{"compound": "(010)-oriented orthorhombic CuGe₂P₃ surface", "space_group": "Imm2", "system": "11.3 Å film", "method": "r²SCAN+rVV10", "electron work function [eV]": 5.0}
{"compound": "triclinic SrSiO₃", "space_group": "P1̄", "method": "r²SCAN+rVV10", "ΔHf [eV/atom]": -3.3, "experimental value": "SrSiO3 (C2/c): formation enthalpy -3.3868 eV/atom (298 K)"}
{"compound": "(112̄0)-oriented rhombohedral CuHfNS surface", "space_group": "R3̄m", "system": "3.6 Å film", "method": "PBEsol", "ionization energy [eV]": 5.1}
{"compound": "RuPt3", "space_group": "P4/mmm", "system": "(110) surface, 5.8 Å film", "method": "PBEsol", "γ_surf [J m⁻²]": 2.6}
{"compound": "cubic Ta₁₂Sn₃Au", "space_group": "Fm3̄", "method": "r²SCAN+SOC", "density of states N(E) averaged over approximately EF ± 0.4 eV [states/eV per atom]": 0.969}
{"compound": "(100)-oriented tetragonal UAs₂ surface", "space_group": "P4/nmm", "system": "3.9 Å film", "method": "LDA", "remark": "doubtful: it includes the strain energy of another functional's geometry", "γ_surf [J m⁻²]": 1.3}
{"compound": "(100)-oriented orthorhombic WAlO₄ surface", "space_group": "Cmmm", "system": "6.3 Å film", "method": "HSE06", "density of states N(E) averaged over approximately EF ± 0.2 eV [states/eV per atom]": 0.087}
{"compound": "(010)-oriented orthorhombic Pt₅AgZn₆ surface", "space_group": "Cmmm", "system": "12.0 Å film", "method": "r2SCAN", "electron work function [eV]": 4.8}
{"compound": "(100)-oriented tetragonal Ag₈As surface", "space_group": "I4/mmm", "system": "4.3 Å film", "method": "PBEsol", "electron work function [eV]": 4.1}
{"compound": "(101̄0)-oriented hexagonal Sc₆MnAs₂ surface", "space_group": "P6̄2m", "system": "6.2 Å film", "method": "r²SCAN+rVV10", "electron work function [eV]": 3.1}
{"compound": "triclinic VP₂O₇", "space_group": "P1", "system": "substitutional N on the O site (site 2 of 4), 1 in 28", "method": "PBEsol", "remark": "doubtful: it relaxed to a cell whose proportions differ from the given one's by over 8%", "total spin moment ms of the cell [Bohr magnetons]": 3, "highest spin magnetic moment among all atomic sites [Bohr magnetons]": 0.723}
{"compound": "rhombohedral CsNbCl₆", "space_group": "R3̄m", "system": "substitutional Ta on the Nb site, 1 in 4", "method": "mBEEF", "substitution energy [eV]": -0.4}
{"compound": "NbIr", "space_group": "P4/mmm", "system": "Al substituting for Ir, 1 in 16", "method": "OFR2", "density of states N(E) averaged over approximately EF ± 0.4 eV [states/eV per atom]": 0.777}
{"compound": "Mn3CoFe6Ni6", "space_group": "I4mm", "method": "r2SCAN", "net magnetic moment μ [Bohr magnetons per atom]": 2.1}
{"compound": "rhombohedral Fe₂TlSnO₆", "space_group": "R3", "system": "substitutional Si on the Sn site, 1 in 4", "method": "r2SCAN", "cell length a [Å]": 5.304, "lattice constant c [Å]": 14.23, "average distance from the dopant site to its 6 nearest neighbors [Å]": 1.825, "ΔV/V (per-atom volumes) [%]": -1.824}
{"compound": "scheelite ZrGeO₄", "system": "substitutional Ca on the Zr site, 1 in 4", "method": "r2SCAN", "total spin moment ms of the cell [Bohr magnetons]": 2, "highest spin magnetic moment among all atomic sites [Bohr magnetons]": 0.229}
{"compound": "monoclinic Cs₆RbKAu₄P₄", "space_group": "Cm", "method": "HSE06", "calculated band gap [eV]": 1.4}
{"compound": "Mg2NH", "space_group": "Fd-3m", "method": "HSE06", "calculated band gap [eV]": 1.7}
{"compound": "(001)-oriented orthorhombic KGaH₂ surface", "space_group": "Cmcm", "system": "13.5 Å film", "method": "HISS", "remark": "doubtful: it includes the strain energy of another functional's geometry", "γ_surf [J m⁻²]": 0.7}
{"compound": "monoclinic WMo₃Se₄Te₄", "space_group": "Cm", "system": "freestanding sheet, 1 layer", "method": "HLE16", "remark": "doubtful", "ionization energy [eV]": 6.7}
{"compound": "trigonal Ba₃ScNb₂O₉", "space_group": "P3̄m1", "system": "neutral Ba vacancy (site 2 of 2), 45-atom cell, from the pure elements", "method": "AM05", "remark": "doubtful: it includes the strain energy of another functional's geometry", "ΔEf [eV]": 3.0}
{"compound": "tetragonal Sr₂TaNb₄O₉", "space_group": "P4/mmm", "system": "substitutional N on the O site (next to 2 Ta), 1 in 18", "method": "PBEsol", "density of states N(E) averaged over approximately EF ± 0.4 eV [states/eV per atom]": 0.204}
{"compound": "rhombohedral Ti₃Fe₈Al", "space_group": "R3m", "system": "neutral Ti vacancy (next to 1 Al, 12 Fe and 3 Ti), 36-atom cell, from the pure elements", "method": "SevenNet-l3i5 (machine-learned potential)", "ΔEf [eV]": 3.2}
{"compound": "hexagonal Pd₃Ni₇", "space_group": "P6̄m2", "system": "substitutional Fe on the Ni site (site 2 of 4), 4.76% Fe", "method": "mBEEF", "density of states N(E) averaged over approximately EF ± 0.4 eV [states/eV per atom]": 0.947, "spin polarisation in the vicinity of the Fermi level [%]": -55.00, "total spin moment ms of the cell [Bohr magnetons]": 21.88, "highest spin magnetic moment among all atomic sites [Bohr magnetons]": 3.188}